{"compound": "TeAsI", "space_group": "P2₁/m", "system": "two-dimensional crystal, 4 layers", "method": "rVV10", "IP [eV]": 5.6}
{"compound": "YScN₂", "space_group": "R3̄m", "system": "(101̄0) face, 3.8 Å film", "method": "DFT (PBEsol)", "IP [eV]": 3.5}